DFT results

r2SCAN meta-GGA predicts that the (101) surface plane of La9Ru4In5 (I4/mmm) (terminated by La over In and, on the other side, terminated by Ru over 2 La) has an averaged surface energy E_surf of 0.87 J m-2 and an isotropic part of the mean tensile surface stress of 0.8 N/m.